HSE run on Br4KRbTl2 [P2/m, No. 10] finished: average distance d_avg from Br to the 6 nearest atoms = 3.399 angstrom
r²SCAN run on Rb2I2BrCl [P-1], 2 + 2 superlattice finished: average distance d_avg from Br to the 6 nearest atoms = 3.402 angstrom
r²SCAN run on BrCl2Cs3I3K3 [Cm, No. 8] finished: average distance d_avg from Br to the 6 nearest atoms = 3.491 angstrom, average distance d_avg from Cl to the 6 nearest atoms = 3.406 angstrom
r²SCAN run on Br3ClCsInRb2 [Pm, No. 6] finished: average distance d_avg from Br to the 6 nearest atoms = 3.468 angstrom, average distance d_avg from Cl to the 6 nearest atoms = 3.401 angstrom